Computed values

DD-PBE0 on HSE06 geometries gives Ge on La's site next to interstitial H in hexagonal La2O3 (P-3m1) (charge +1, spin 1/2, about Cs symmetry, nucleus: Ge with 4 O at 1.86 to 1.93 Å, part of the defect and with the most spin) (remark: this charge is never the stable one) a ⁷³Ge quadrupolar coupling constant of 27.5 MHz and a spin-up minus spin-down electron count in the atom's Voronoi cell of 0.340 electrons. PBEsol on HSE06 geometries predicts that the Al(Ge)–N(O) complex in hexagonal GeO2 (charge +1, spin 1/2, about C1 symmetry, nucleus: Ge with 4 O at 1.72 to 1.88 Å, 2.92 Å from the atom with the most spin) has a ⁷³Ge quadrupolar coupling constant of -53.7 MHz and a spin-up minus spin-down electron count in the atom's Voronoi cell of 0.004 electrons. DD-PBE0 on HSE06 geometries predicts that Ge on Al's site next to Ge on Al's site in α-Al2O3 (R-3c) (charge -1, spin 1/2, about C1 symmetry, nucleus: Ge with 6 O at 2.05 to 2.31 Å, part of the defect, 3.43 Å from the atom with the most spin) (remark: this charge is never the stable one) has a ⁷³Ge quadrupolar coupling constant of -19.2 MHz and a spin-up minus spin-down electron count in the atom's Voronoi cell of 0.002 electrons. DD-PBE0 on HSE06 geometries predicts that the C(O)–Ge(Zr) complex in monoclinic ZrO2 (P2_1/c, #14) (charge -1, spin 1/2, on the O site with 4 Zr at a mean 2.21 Å, about C1 symmetry, nucleus: Ge with 3 O at 1.81 to 1.87 Å and 1 C at 1.91 Å, part of the defect, 1.91 Å from the atom with the most spin) (remark: this charge is never the stable one) has a ⁷³Ge quadrupolar coupling constant of 78.6 MHz and a spin-up minus spin-down electron count in the atom's Voronoi cell of -0.003 electrons.